compound  symmetry  theory  remark  energy of mixing ΔE_mix (reference states: Ge3Si3N8 and Zr3Si3N8, both in space group Pm) [meV/atom]
monoclinic Zr2GeSi3N8  Pm  GGA-PBEsol  doubtful: the cell and its end members may not have kept one structure  -10.22